Task: estimate the DFT-PBE result for monoclinic Al4PAs2Sb (Pm, monoclinic).
Answer: longitudinal speed of sound in a polycrystal 5.746 km/s, transverse speed of sound in a polycrystal 3.294 km/s and elastic Debye temperature 375.9 K

Task: estimate the SevenNet-l3i5 (machine-learned potential) result for zinc-blende CdTe.
Answer: longitudinal speed of sound in a polycrystal 3.055 km/s, transverse speed of sound in a polycrystal 1.455 km/s and elastic Debye temperature 147.1 K
When CdTe (F-43m) is measured, the longitudinal speed of sound is 3.08 km/s, the transverse speed of sound is 1.7 km/s (zincblende, 300 K) and the Debye temperature is 162 K.